First-principles data

crystal	space group	case	theory	remark	result
diamond-cubic Ge	Fd-3m	Cd on Ge's site, at the measured lattice, charge 0, spin 1, about C3v symmetry	r2SCAN on HSE06 geometries	probably depends on the cell's size; sensitive to the k-mesh	net spin magnetization summed over all Cd sites 0.14 electrons; net spin magnetization summed over all Ge sites 1.86 electrons
cubic Sc2O3	Ia-3	Mg on Sc's site next to Zr on Sc's site, in its lowest form at each charge	DD-r2SCAN	not checked against measurements	P_min (q = 0), lowest principal value of the elastic dipole tensor P_ij (P > 0 for expansion) -0.7 eV; intermediate eigenvalue of the elastic dipole tensor in charge state 0 (positive for lattice expansion) -0.5 eV; largest principal value of the elastic dipole tensor in charge state 0 (positive for lattice expansion) 0.6 eV
reaction Si2H6* → SiH3SiH2* + H* on Si-terminated NiSi2(111) precovered with 1.7 PF3 per nm²	-	1.15 nm² cell	RPBE//rev-vdW-DF2	the reactant is unbound in this method, so this means little	activation energy (E_a) relative to the adsorbed reactant state 0.69 eV
CuAl	C2/m	interstitial H next to a vacancy of Cu, vacancy on the 4i Cu site whose nearest neighbor is Al at 2.49 Å, cell with β = 125°	RPBE + defect scattering theory	not checked against measurements	orientationally averaged specific residual resistivity (dilute limit) 6.66 μΩ cm per at.%
the aqueous conversion of [WOCl2(OH)2(H2O)]⁻ (distorted octahedral, doublet) to [WOCl2(OH)2]⁻ (trigonal bipyramidal, doublet)	-	balanced by liquid water	ωB97M-V/SMD//B3LYP-D4 with no outer waters	not checked against measurements	standard Gibbs energy difference (products − reactants) at 25 °C 3.3 kJ mol⁻¹
ordered Ga0.875Al0.125As	F-43m, no. 216	K in an interstitial position, an ordered alloy, with the pure elements as reservoirs	rev-vdW-DF2 with HSE06 band edges	a lower state may be missing; not checked against measurements	formation energy (E_F = E_g/2) 2.26 eV; defect charge state q (E_F at midgap) 1 e
metal-ferroelectric-metal stack of (001)-oriented P4mm KNbO3 and Fe(001) electrodes at zero bias	-	17 cation planes thick, ending in KO, bcc Fe strained to fit the film, abrupt single-domain model	r2SCAN+rVV10	not checked against measurements; carriers spilled into the film in r2SCAN+rVV10, so barriers and fields reflect a pinned band edge, not the interface	out-of-plane polarization at the film center normalized to the bulk value 63 %
pristine (010) facet of Pnma NiSi (smallest lattice constant b)	-	Ta atom (in C8H24N4Ta; bonded to 4 N, and to 2 Ni of the surface) of reacted Ta(NMe2)5 (split into C8H24N4Ta (on Ni and Si) and C2H6N (on Ni and Si)), coverage 0.44 per nm²	PBEsol ΔSCF on r2SCAN+rVV10 geometries	its lab check passed, but had no case like this; the thin slab distorts; the surface is metastable, as it has a lower form; its calibration, in a metal, may not carry over; other products may be lower; less sure for a transition metal in a compound	E_B(Ta 4f7/2) (E_F = 0, calibrated to one experimental line) 23.98 eV
Nb adatom on Mg(0001)	-	-	r2SCAN+rVV10	this method missed its lab check on barriers	minimum activation energy for surface diffusion by hopping 0.044 eV
borophosphosilicate glass with three B and two P to 14 Si (modelled as Si28B6P4O75)	-	reaction Si-O + HCl → Si-Cl + H-O of one molecule with one Si-O bond, at the bond with the lowest transition state found	r2SCAN+rVV10	barely checked against measurements; the glass is a bond-switching model; probably about 0.2 eV too low, to judge by coupled cluster on molecules; a higher saddle may lie on the way	activation energy E_a from the lowest-energy pre-reaction state at the bond 1.33 eV
adsorbate-free monoclinic HfO2(-111)	-	band of the symmetric N-C stretch of CH3 bonded to N (mixed with the Si-O stretch of O bonded to two Hf and Si; the higher in wavenumber of 2 such; one mode per cell) at the reacting site after the step SiMe2(NMe2)2 → SiMe2(NMe2)* + NMe2*, 1.3 nm² cell	GGA-PBEsol	the product may have lower forms	mean bond length ⟨r⟩ of the stretching bonds 1.445 Å
monoclinic zirconia	P2_1/c, no. 14	Hf-Ti pair (Hf_Zr–Ti_Zr), charge -2, spin 1, about C1 symmetry, nucleus: Zr with 7 O at 1.98 to 2.32 Å, 3.93 Å from the atom with the most spin	r2SCAN on HSE06 geometries	hardly checked against measurements for such a metal; the isotropic part is numerically unsure by about 3 MHz; the isotropic part lacks core polarization; in a test radical the isotropic part was over 25% off the all-electron value	⁹¹Zr isotropic hyperfine coupling constant 1.55 MHz
Ta5N6	P63/mcm	F trapped at a vacancy of Ta, the lowest of the inequivalent Ta sites, F next to 2 Ta and 4 N, including the vacancy's formation, F taken from HF with release of H2, removed Ta referred to the pure element	r2SCAN meta-GGA	not checked against measurements; the real crystal is probably full of vacancies, unlike this ideal one; a site further from the vacancy may bind it more	solution energy without ZPE correction 2.25 eV; solution energy E_sol including zero-point energy 2.22 eV
purple plague	Fm-3m, no. 225	free-standing 0.59 nm diameter [100] nanowire, 9 atoms per repeat, as Al6Au3	RPBE on rescaled r2SCAN geometries	not checked against measurements; partly reconstructed from the ideal cut; run without spin, though it may be magnetic	formation energy per atom relative to the parent bulk crystal at 0 K 0.833 eV per atom; effective surface energy γ_eff at 0 K (excess energy per nominal area) 1.05 J/m2
amorphous In-Ga-Zn-O (In:Ga:Zn = 1:2:1)	-	defect-free, quenched sample 5	LAK ΔSCF on r2SCAN geometries	such values missed their lab check; a learned potential made the glass	offset of the average oxygen 1s minus indium 3d binding-energy difference from the crystalline In2O3 value 0.31 eV; change in mean [BE(O 1s) − BE(Ga 2p)] vs. crystalline β-Ga2O3 -0.17 eV; offset of the average oxygen 1s minus zinc 2p binding-energy difference from the crystalline ZnO value -0.28 eV
amorphous In-Ga-Zn-O (In:Ga:Zn = 3:1:1)	-	In atom (bonded to 5 O; to 6 O without the defect; 2.45 Å from the defect) at an O vacancy (charge +2; the missing O was bonded to 4 In; nearest metals In at 2.2 Å, In at 2.4 Å, In at 2.5 Å, In at 2.8 Å and Zn at 3.3 Å)	LAK on r2SCAN geometries	such values missed their lab check, which had only other elements; a learned potential made the glass; includes a lasting rearrangement of the glass	¹¹⁵In quadrupolar coupling constant C_Q -224 MHz
trivalent carbon defect bonded to three silicon atoms near the interface of SiO2 on the polar faces of 4H-SiC	-	0.8 Å into the 4H-SiC from interface 2, the C face, (000-1), of 4H-SiC against SiO2, total charge 0, reaction: C-F → bare C + F in a nearby bond	RPBE	one path at one site in one model; not checked against measurements	activation barrier in the forward direction 4.37 eV
cubic gallium arsenide	-	S-vacancy pair (S_As–V_Ga), charge 0, spin 1, about Cs symmetry, nucleus: As with 4 Ga at 2.45 to 2.48 Å, 4.09 Å from the atom with the most spin, mean of 2 alike	DD-PBE0 on HSE06 geometries	the ground state is unsure; the isotropic part lacks core polarization	⁷⁵As isotropic hyperfine coupling constant a_iso 6.07 MHz; axial component T of the As-75 hyperfine tensor (A∥ = a_iso + 2T) 8.94 MHz
intermediate of the gas-phase ligand exchange MoO2(acac)2 + BH3 → MoH(O)2(acac) + BH2OC(CH3)(CHC(CH3)(O))	-	singlet, with both the old and the new bonds; acac: acetylacetonate	PW6B95-D3(BJ)//ωB97X-D3(BJ)	not checked against measurements	H_rel (298 K, separated reactants as zero) -50.4 kJ mol⁻¹
single Al adatom on Al(111) with a 3:1 Al:Ti mixed surface layer	-	-	r2SCAN+rVV10	this method missed its lab check on metal adatoms; the added element's arrangement is assumed	energy of adsorption from the free atom (negative for stable adsorption) -2.682 eV
wz-AlN:Zn,Ge with 8.33% Zn and 8.33% Ge as percentages of all cation sites	-	stress-free, one quasi-random Al40Zn4Ge4N48 cell, lowest unconstrained path found for polarization reversal in 48 formula units	r2SCAN+rVV10	not checked against measurements	energy barrier for polarization reversal 94.0 meV per formula unit
hydroxylated α-phase Al2O3 (1-102) bearing 4.1/nm² terminal OH and 4.1/nm² bridging OH	-	ordered monolayer of the aminosilane C14H16F17NSi (O-H* + R-SiMe2(NMe2) → O-SiMe2R* + HNMe2, R = 1H,1H,2H,2H-perfluorodecyl)	BEEF-vdW on rev-vdW-DF2 geometries	this kind of calculation missed its lab check	optimal packing density in terms of energy per molecule, comparing 2.05 and 2.74 2.05 molecules/nm²
amorphous In-Ga-Zn-O (In:Ga:Zn = 1:1:2)	-	O atom (bonded to 2 Ga and 1 Zn; 3.95 Å from the defect) at an O vacancy holding one H (charge +1; as H on metal; the missing O was bonded to 1 In, 1 Ga and 2 Zn; nearest metals Ga at 1.8 Å, Zn at 2.2 Å, In at 2.5 Å, Zn at 2.9 Å and Ga at 3.2 Å)	r2SCAN meta-GGA	such values missed their lab check; a learned potential made the glass	¹⁷O quadrupole coupling constant (C_Q) 3.87 MHz; electric field gradient asymmetry parameter 0.25
amorphous Zn2SiO4 with one added Ir atom	-	charge 0, mean over cells' lowest sites	r2SCAN meta-GGA	a learned potential made the glass; charge or spin leaves the guest in some cells	atoms-in-molecules (AIM) charge on Ir 0.39 e; spin moment of the whole cell (N↑ − N↓) 1 μB
Pt adatom on bare InAs(110)	-	-	GGA-PBEsol	the same calculation in r2SCAN+rVV10 missed its lab check on barriers; the adatom is metastable, as it's lower once it enters or rearranges the surface; it may sink or react before it hops	activation energy for adatom hopping in the second easiest direction 1.363 eV
*MoO2I2 → *MoO2I + *I on Mo5Si3(110) (Si-terminated)	-	-	r2SCAN+rVV10//rev-vdW-DF2	this method puts whole depositions too far uphill	reaction energy for separately adsorbed reactants and products -0.82 eV
wurtzite AlN	P63mc	Ca on Al's site next to Zn on Al's site, in its lowest form at each charge	DD-r2SCAN	not checked against measurements	V_rel (q = -1, E_F = VBM) 15.8 Å^3; defect relaxation volume in charge state -1 at E_F = E_CBM 8.8 Å^3; sensitivity of the defect formation energy to biaxial tensile strain in the (001) plane, charge state -1, electron chemical potential at the VBM -494 meV/%; slope of defect formation energy vs. tensile strain, uniaxial stress along [100], charge -1, Fermi level at the valence band edge -176 meV/%
amorphous oxide of Ga and Zn in the atomic ratio 2:1	-	O atom (bonded to 3 Ga; 3.23 Å from the defect) at an O vacancy (charge +2; the missing O was bonded to 3 Ga; nearest metals Ga at 1.7 Å, Ga at 1.9 Å, Ga at 2.5 Å, Ga at 3.3 Å and Zn at 3.3 Å)	LAK on r2SCAN geometries	such values missed their lab check; a learned potential made the glass; includes a lasting rearrangement of the glass	¹⁷O quadrupole coupling constant (C_Q) 4.71 MHz
zinc-blende InP	F-43m	Bi on In's site, net spin 0 μB at charge +2 and 1 μB at charge +1	HISS	this method missed its lab check	(2+/+) level relative to the valence band maximum 0.46 eV; (2+/+) level's depth below the conduction band minimum 1.27 eV
an As dangling bond (backed by two Ga) with O in place of the As near the interface of Al2O3 on As-terminated GaAs(001)	-	0.7 Å into the GaAs from interface 1, the upper As-terminated (001) face of GaAs against Al2O3	HSE06 hybrid DFT	one site in one model	net spin magnetic moment in charge state +1 1 μB; d(O–Ga), shortest bond of the O atom, q = +1 1.820 Å; IAO atomic charge of O for the defect in charge state +1 -0.81 e; Hirshfeld spin moment of the As atom carrying the most spin, charge state +1 0.68 μB
titanium monosilicide	Pnma, no. 62	Ta_i migration, axes b < c < a	PBEsol on r2SCAN geometries	not checked against measurements	migration energy in the (100) plane 1.71 eV; 3D migration barrier 1.80 eV; dissolution energy of Ta at the rate-limiting saddle point (reference: bulk tantalum) 7.11 eV
amorphous In-Ga-Zn oxide (In:Ga:Zn = 5:1:3)	-	In atom (bonded to 5 O at 2.07 to 2.17 Å), defect-free, quenched sample 6	r2SCAN meta-GGA	such values missed their lab check, which had only other elements; a learned potential made the glass	¹¹⁵In quadrupolar coupling constant C_Q -211 MHz; electric field gradient asymmetry parameter 0.70